formula & space group & case & functional & remark & work function [eV] \\
\hline
Nb$_{2}$C & - & slab model of the (010) surface, ~8 Å thick, outermost Nb replaced by Ti & HISS & doubtful: this k-mesh is coarse for a metal & 3.2 \\
TiTaIn$_{2}$ (110) surface & P4/mmm, no. 123 & slab thickness = 8.3 Å & DFT-PBEsol & - & 4.1 \\
Mg$_{2}$Au$_{3}$Ag$_{3}$ (100) surface & Immm, no. 71 & slab thickness = 9.6 Å & optB88-vdW & doubtful & 4.6 \\
Co3CuAl4 & P2/m & (110) surface, 4.6 Å film & DFT-r2SCAN & - & 4.6 \\
Hf$_{2}$IrPd & - & slab model of the (001) surface, with a thickness of about 9 Å, orientation given in the ordered crystal's own axes & DFT-PBEsol & - & 4.2 \\
CoTi2Se4 & C2/m & (110) surface, 10.0 Å film & DFT-PBEsol & - & 4.8 \\
Sc6ZnAl5 & Cmmm & (010) surface, 21.2 Å film & DFT-r2SCAN & - & 3.8 \\
Pt$_{2}$Cu & - & slab model of the (0001) surface, ~13 Å thick, outermost Pt replaced by Ni & DFT (LDA) & - & 5.3 \\
padmaite (PdBiSe) & - & (001) surface, slab thickness = 12.8 Å & DFT-PBEsol & - & 4.5 \\
CV$_{2}$ (110) surface & Pbcn, no. 60 & slab thickness = 7.1 Å & DFT (LDA) & - & 3.4 \\
La$_{3}$Ni$_{2}$Si$_{3}$ (010) surface & Cmcm, no. 63 & slab thickness = 10.9 Å & DFT (LDA) & - & 3.3 \\
ScIBr & P2$_{1}$/m, no. 11 & nanosheet, layer count 2 & HSE06+D3(BJ) & - & 3.2 \\
HfCu4Zn4 & I4/mmm & (100) surface, 8.4 Å film & DFT-HSE06 & - & 4.4 \\
Sc$_{2}$FePt (110) surface & P4/mmm, no. 123 & slab thickness = 9.0 Å & r2SCAN+rVV10 & - & 3.6 \\
Ti$_{3}$Ir (110) surface & Fm$\bar{3}$m, no. 225 & slab thickness = 6.6 Å & DFT-HSE06 & - & 4.2 \\
CsVSe$_{3}$ (110) surface & C222$_{1}$, no. 20 & slab thickness = 19.4 Å & DFT-PBEsol & - & 3.8 \\